formula; symmetry; case; theory; remark; result
bare alpha-Al2O3 (0001); -; "surface Al atom (bonded to 3 O, and to O of the adsorbate; 0.2 Å above the adsorbate-free surface's top heavy atom) beside reacted SiMe3(OH) (split into C2H7OSi (on Al and O) and CH3 (on Al)), θ = 0.73 nm⁻²"; r²SCAN ΔSCF on r²SCAN+rVV10 geometries; "its lab check passed, but had no case like this; its calibration, in a metal, may not carry over; other products may be lower"; binding energy Eb of the aluminum 2p3/2 level with respect to the vacuum level of the surface without adsorbates (calibrated to one measured line) 78.65 eV
TiP-type HfAs; P63/mmc; r2SCAN-relaxed structure; HSE06 + Boltzmann transport with a constant mean free path; the same calculation in r2SCAN missed its lab check; "low-field ordinary Hall constant at 295 K for a field applied along the a direction (positive if hole-like) -15.3 ×10⁻¹⁰ m³/C; 295 K low-field ordinary Hall coefficient (B along c, electrons negative, holes positive) -9.13 ×10⁻¹⁰ m³/C; ordinary Hall coefficient R0 in the weak-field limit at 295 K, averaged over directions (negative for electron-like carriers) -13.3 ×10⁻¹⁰ m³/C"
the gas-phase reaction Zr(OMe)3(OSiMe3) → Zr(OMe)3 + OSiMe3; -; -; a collision-limit estimate on r²SCAN-D4//PBE0-D3(BJ); not checked against measurements; "maximum possible log10 k∞ at 200 °C, k∞ in s⁻¹ -37.6; maximum possible log10 k∞ at 300 °C, k∞ in s⁻¹ -27.4; maximum possible log10 k∞ at 400 °C, k∞ in s⁻¹ -20.2"
reaction MoH2Cp2(g) + 10 H2O(g) → Mo(s) + 10 CO(g) + 16 H2(g); -; -; ωB97M-V with measured sublimation enthalpies; this method missed its lab check; reaction enthalpy ΔH at T = 298 K 10.87 eV
gas-phase dissociation PH2(OSiMe3) → PH(OSiMe3) + H; -; -; B2GP-PLYP-D3(BJ)//ωB97X-D3(BJ); not checked against measurements; ΔE_diss(0 K) 3.15 eV
dissociative attachment of a free electron to OsCl4 (gas phase, products OsCl3⁻ and Cl); -; -; ωB97M-V//ωB97X-D3(BJ); "not checked against measurements; a ground state's spin is unsure"; 0 K thermochemical threshold energy -0.40 eV
bare GaP(110); -; "reaction SiH4(g) → SiH3* + H* (dissociative adsorption; SiH3 goes to the P atom and H to the Ga atom) at two bonded surface atoms (bare Ga and bare P), computational cell spanning 1.25 nm^2"; r²SCAN+rVV10; not checked against measurements; "E_ads before reaction (negative = bound) -0.39 eV; reaction energy ΔEr with respect to the isolated reactants -0.92 eV"
amorphous HfOF2; -; reaction Hf(CH3)2* + 2 F* → Hf vacancy + HfF2(CH3)2(g) at a top Hf atom (originally bonded to 6 F), in-plane supercell area: 1.39 nm2; RPBE//r²SCAN+rVV10; "not checked against measurements; one site of one small amorphous model"; E_des of the etch product -0.46 eV
reaction Rh(CH2CHCHCH2)(Cp)* + O* → Rh(cyclo[CCHCHCHCH])(CH2CHCHCH2)* + OH* on Rh(211); -; -; r²SCAN+rVV10//rev-vdW-DF2; "the same calculation in rev-vdW-DF2 missed its lab check; DFT didn't follow the whole path; the slab's lower magnetic state isn't used"; barrier height from the separately adsorbed reactants 1.67 eV
the gas-phase ion-pair formation e⁻ + MoCl → Mo⁺ + Cl⁻ + e⁻; -; -; B2GP-PLYP-D3(BJ)//ωB97X-D3(BJ); not checked against measurements; 0 K thermochemical threshold energy 7.30 eV
Sn-substituted HfO2 (monoclinic, P21/c) with a Sn cation fraction of 6.25%; -; epitaxial constraint: polar phase (001), biaxial strain +2%, orientation of lowest energy for this phase, 1 SQS, Hf30Sn2O64; r²SCAN+rVV10; -; "calculated density 9.967 g/cc; effective phonon frequency of the polar modes 342 cm^-1"
ferroelectric orthorhombic (Pca2_1) HfO2(111) sandwiched between short-circuited Al(111) electrodes; -; single-domain film of 6 cation layers, sharp interfaces, fcc Al electrodes strained to the film lattice, P relative to cubic fluorite; r²SCAN+rVV10; the same calculation in HSE06 missed its lab check; "Schottky barrier for electrons ΦBn (P away from the contact) 1.29 eV; electron barrier height for polarization directed toward the interface 1.46 eV; p-type SBH (polarization away from the interface) 3.67 eV; Schottky barrier for holes ΦBp (P toward the contact) 3.50 eV"